First-principles data

Task: estimate the r2SCAN-L result for neutral Sr on the Ca site (Sr_{Ca}) in CaNbO6Sr2 (P21/c) (40-atom simulation cell).
Answer: mean density of states in a window of roughly ±0.4 eV centred on EF 0.982 states/eV per atom

Task: estimate the r²SCAN result for As substituting for N (site 3 of 7) in Ga6Al2N7P (P3m1) (14.3% As).
Answer: mean density of states in a window of roughly ±0.4 eV centred on EF 0.068 states/eV per atom

Q: What does HSE06 give for neutral Mn on the Sc site (Mn_{Sc}) in MnNi2Sc2 (C2/m) (30-atom simulation cell)?
A: The mean density of states in a window of roughly ±0.4 eV centred on EF is 0.468 states/eV per atom, the spin polarisation near the Fermi level is 0.07 %, the net spin magnetization integrated over the cell is 4.252 μ_B and the largest local magnetic moment (spin contribution) is 4.432 μ_B.

Task: estimate the optB86b-vdW result for Al3Hf2Ni (P63/mmc).
Answer: mean density of states in a window of roughly ±0.4 eV centred on EF 0.837 states/eV per atom

Q: What does r²SCAN give for AgPtY2 (P4/mmm)?
A: The mean density of states in a window of roughly ±0.4 eV centred on EF is 0.629 states/eV per atom.

Task: estimate the r2SCAN+SOC result for Ba on the Sr site (Ba_{Sr}) (next to 6 Au and 12 Pd) in Au5Pd5Sr2 (Pmmm) (substitution level 1/4).
Answer: mean density of states in a window of roughly ±0.4 eV centred on EF 0.431 states/eV per atom

Q: What does r2SCAN+rVV10 give for Cr on the Mg site (Cr_{Mg}) in spinel Mg2O4V (substitution level 1/16) (remark: doubtful: the run may have ended in a false, metastable or unconverged electronic or spin state)?
A: The mean density of states in a window of roughly ±0.4 eV centred on EF is 0.291 states/eV per atom.

Task: estimate the HSE06 result for a neutral Hf-on-Pd antisite (site 2 of 4) in Hf2Pd9Bi (P4/mmm) (24-atom cell).
Answer: mean density of states in a window of roughly ±0.4 eV centred on EF 0.502 states/eV per atom

Task: estimate the PBEsol result for Ge on the Bi site (Ge_{Bi}) in AgBiMg (P4/nmm) (substitution level 1/8).
Answer: mean density of states in a window of roughly ±0.4 eV centred on EF 0.236 states/eV per atom

Q: What does OFR2 give for Cd on the Al site (Cd_{Al}) in Al2Co3Nb (P4/mmm) (substitution level 1/8)?
A: The mean density of states in a window of roughly ±0.4 eV centred on EF is 0.678 states/eV per atom.

Task: estimate the r²SCAN result for Cr21NbV2 (C2/m).
Answer: mean density of states in a window of roughly ±0.4 eV centred on EF 0.579 states/eV per atom and energy of mixing ΔE_mix (reference states: VCr7 and NbCr7, both in space group P4/mmm) 3.240 meV atom⁻¹

Q: What does PBEsol give for Gd on the Ta site (Gd_{Ta}) in anti-CdI2-type CTa2 (substitution level 1/18)?
A: The mean density of states in a window of roughly ±0.4 eV centred on EF is 0.408 states/eV per atom, the spin polarisation near the Fermi level is -3.85 %, the net spin magnetization integrated over the cell is 7.274 μ_B and the largest local magnetic moment (spin contribution) is 6.784 μ_B.

Task: estimate the HSE12s result for As4CaCo6 (P-6m2).
Answer: mean density of states in a window of roughly ±0.4 eV centred on EF 0.281 states/eV per atom

Task: estimate the PBEsol result for Al on the Pt site (Al_{Pt}) (site 3 of 4) in NbPt3 (P21/m) (substitution level 1/24).
Answer: mean density of states in a window of roughly ±0.4 eV centred on EF 0.511 states/eV per atom

Task: estimate the OFR2 result for Se on the S site (Se_{S}) (4-fold site) in Ni2S6Ta9 (P-62m) (x_Se = 16.7%).
Answer: mean density of states in a window of roughly ±0.4 eV centred on EF 0.484 states/eV per atom

Q: What does r²SCAN give for Pd on the Au site (Pd_{Au}) in AuY2 (Pnma) (substitution level 1/8)?
A: The mean density of states in a window of roughly ±0.4 eV centred on EF is 0.821 states/eV per atom.